DFT results

At the SCAN+rVV10 level, TiIrGe [P63/mmc, hexagonal] shows a mean atomic volume of 14.5 Å³/atom. According to SevenNet-l3i5 (machine-learned potential), SrAlInSnO6 [R3, rhombohedral] has a mean atomic volume of 12.7 Å³/atom. According to DFT (PBEsol), D019 Mn3Ge (+1.2% isotropic strain within the (11-20) plane) has a mean atomic volume of 11.6 Å³/atom. According to rVV10, HOF [P212121, orthorhombic] (under 1 GPa pressure) has a mean atomic volume of 8.8 Å³/atom.